Relaxed structures from a DFT study of the reaction Y-O + HBr → Y-Br + H-O of one molecule with one Y-O bond in amorphous Y2O3

They can include metastable forms, forms that only their symmetry keeps from distorting, and reference structures, such as a clean host or a free molecule. Many lattices were held, and may come from another functional. Learned potentials proposed many of the starting structures, and made any amorphous part.

A cell of the film with the gas or its products, at a minimum along the reaction's path (1 Br, 1 H, 63 O and 42 Y atoms), relaxed in r2SCAN+rVV10:
107
Lattice="11.4605 0.2655 0.0945 0.2655 11.884 0.126 0.0944 0.126 11.3829" pbc="T T T"
O 10.325 11.174 0.343
O 10.165 7.937 0.399
O 7.185 8.756 0.492
Y 3.495 6.981 0.617
O 1.418 7.455 0.578
O 10.618 5.024 0.724
O 9.972 2.373 0.751
O 7.312 3.044 0.859
O 7.762 5.731 1.087
Y 2.86 0.49 1.224
Y 0.34 9.428 1.185
Y 6.087 1.209 1.284
O 1.339 2.181 1.277
O 4.742 5.228 1.317
Y 3.05 3.773 1.609
O 7.189 11.059 1.819
Y 5.409 9.485 1.911
O 1.473 11.061 1.949
Y 9.061 3.98 2.025
Y 0.274 6.178 2.001
Y 8.499 7.734 1.976
Y 11.021 1.039 2.129
O 4.157 1.993 2.239
O 3.814 7.992 2.565
Y 6.159 5.539 2.936
O 4.216 11.171 2.886
O 1.589 4.735 3.001
O 0.359 8.242 3.021
O 9.816 6.198 3.169
O 6.524 7.639 3.227
O 6.723 1.31 3.423
O 10.216 11.439 3.563
O 8.668 9.077 3.664
O 10.151 2.703 3.76
O 0.958 0.877 3.864
O 7.791 4.437 3.896
Y 8.022 11.25 3.884
Y 2.291 10.722 4.079
Y 4.591 1.221 4.263
O 4.617 5.264 4.312
Y 0.908 3.095 4.366
Y 3.626 7.21 4.569
Y 10.584 9.275 4.687
Y 7.656 2.538 5.029
O 2.872 2.587 5.16
Y 9.407 5.406 5.155
Y 10.616 0.745 5.257
Y 7.194 8.351 5.264
O 6.46 10.481 5.368
O 2.854 9.071 5.534
O 0.472 10.508 5.549
O 3.616 11.771 5.542
O 8.466 0.628 5.748
O 5.681 2.51 5.723
O 11.341 4.75 6
Y 4.222 4.069 6.105
O 5.194 7.921 6.051
O 8.875 9.643 6.302
O 2.847 5.935 6.363
O 11.265 7.954 6.354
O 8.29 6.73 6.516
O 0.353 1.705 6.562
O 8.743 3.757 6.602
Y 4.666 10.189 6.656
Y 2.444 1.153 6.925
Y 1.344 9.342 7.129
Y 0.846 6.02 7.169
Y 7.857 11.264 7.543
O 5.25 5.154 7.743
Y 10.603 3.408 7.802
Y 4.172 7.061 7.841
Y 9.47 8.312 7.865
O 2.666 10.891 7.936
O 3.541 2.806 7.992
Y 7.41 4.891 7.993
O 5.71 11.788 8.065
H 1.753 3.463 8.177
O 2.033 7.537 8.436
O 1.146 4.112 8.616
O 4.79 9.035 8.617
O 11.08 9.697 8.703
O 10.744 6.786 8.976
O 7.895 9.45 9.092
O 9.175 12.014 9.169
O 6.811 3.22 9.318
Y 5.295 1.545 9.415
O 10.778 2.062 9.517
O 9.335 4.296 9.467
Y 3.443 4.417 9.568
O 7.413 6.337 9.67
Y 11.296 11.699 9.744
Br 2.054 1.173 9.875
Y 0.585 7.924 10.015
Y 3.603 10.384 9.954
O 4.573 6.342 10.072
Y 6.301 8.206 10.055
Y 8.658 2.237 10.326
Y 9.407 6.151 10.643
O 1.482 9.963 10.566
O 7 0.797 10.7
O 4.542 3.176 10.917
Y 0.324 3.282 10.989
Y 6.293 4.7 11.097
Y 8.316 10.765 11.087
O 2.137 4.813 11.273
O 4.719 11.888 11.279
O 4.571 8.954 11.384

A cell of the film after the reaction (1 Br, 1 H, 63 O and 42 Y atoms), relaxed in r2SCAN+rVV10:
107
Lattice="11.4605 0.2655 0.0945 0.2655 11.884 0.126 0.0944 0.126 11.3829" pbc="T T T"
O 10.338 11.163 0.347
O 10.164 7.928 0.384
O 7.193 8.754 0.484
Y 3.495 6.968 0.595
O 1.419 7.447 0.561
O 10.592 5.008 0.718
O 9.942 2.343 0.773
O 7.287 3.059 0.842
O 7.751 5.738 1.076
Y 2.856 0.476 1.23
Y 0.352 9.417 1.182
Y 6.085 1.206 1.27
O 1.326 2.153 1.317
O 4.732 5.226 1.303
Y 3.055 3.767 1.61
O 7.189 11.053 1.81
Y 5.407 9.482 1.893
Y 9.038 3.969 2.019
Y 0.27 6.161 1.98
Y 8.503 7.735 1.976
O 1.473 11.046 1.969
Y 11.01 1.016 2.151
O 4.157 1.981 2.233
O 3.81 7.995 2.542
Y 6.169 5.526 2.907
O 4.222 11.164 2.891
O 1.579 4.723 2.991
O 0.322 8.218 3
O 9.809 6.182 3.152
O 6.512 7.63 3.233
O 6.738 1.311 3.406
O 10.213 11.431 3.582
O 8.664 9.076 3.662
O 10.142 2.696 3.771
O 0.954 0.869 3.878
O 7.789 4.431 3.894
Y 8.017 11.248 3.878
Y 2.305 10.732 4.097
Y 4.604 1.215 4.257
O 4.624 5.248 4.28
Y 0.92 3.082 4.352
Y 3.703 7.224 4.554
Y 10.585 9.29 4.675
Y 7.679 2.528 5.021
Y 9.419 5.385 5.137
O 2.884 2.596 5.163
Y 10.622 0.747 5.279
Y 7.212 8.345 5.267
O 6.471 10.481 5.365
O 2.867 9.067 5.532
O 0.48 10.509 5.549
O 3.625 11.786 5.557
O 8.469 0.615 5.748
O 5.704 2.493 5.702
O 11.366 4.747 5.979
Y 4.267 4.063 6.092
O 5.22 7.933 6.057
O 2.893 5.933 6.334
O 11.274 7.98 6.343
O 8.884 9.633 6.306
O 8.328 6.722 6.508
O 0.363 1.704 6.576
O 8.78 3.741 6.597
Y 4.683 10.196 6.66
Y 2.469 1.201 6.944
Y 0.891 6.055 7.05
Y 1.366 9.367 7.132
Y 7.87 11.258 7.545
O 5.312 5.18 7.675
Y 10.645 3.422 7.811
Y 4.187 7.046 7.844
Y 9.491 8.306 7.858
O 2.677 10.917 7.945
O 3.684 2.76 7.996
Y 7.444 4.89 7.979
O 5.734 11.759 8.074
O 2.033 7.538 8.406
O 4.791 9.026 8.615
O 11.09 9.704 8.7
O 0.945 4.357 8.776
O 10.776 6.766 8.988
O 7.916 9.44 9.09
H 0.409 5.093 9.176
O 9.189 12.012 9.17
O 6.814 3.218 9.299
Y 5.295 1.564 9.379
O 10.778 2.072 9.535
Y 3.333 4.348 9.532
O 9.326 4.31 9.459
O 7.395 6.339 9.66
Y 11.305 11.709 9.748
Br 2.062 1.223 9.87
Y 3.621 10.39 9.948
O 4.514 6.274 10.039
Y 0.599 7.942 9.999
Y 6.317 8.216 10.04
Y 8.645 2.246 10.314
O 1.499 9.977 10.563
O 7.006 0.796 10.695
Y 9.377 6.155 10.657
O 4.515 3.176 10.895
Y 0.298 3.232 11.046
Y 6.242 4.696 11.052
Y 8.326 10.769 11.088
O 2.101 4.776 11.299
O 4.713 11.875 11.284
O 4.581 8.933 11.365
